r²SCAN gives an O atom (bonded to 1 Ga and 3 Zn; 3.09 Å from the defect) at an O vacancy holding one H (charge +1; as H on metal; the missing O was bonded to 2 In, 1 Ga and 1 Zn; nearest metals Ga at 1.6 Å, Zn at 2.0 Å, In at 2.2 Å, In at 2.6 Å and Zn at 3.3 Å) in amorphous InGaZnO4 (cooled at 3 K/ps) (remark: such values missed their lab check; a learned potential made the glass) a C_Q(¹⁷O) of 2.72 MHz and an electric field gradient asymmetry parameter of 0.41.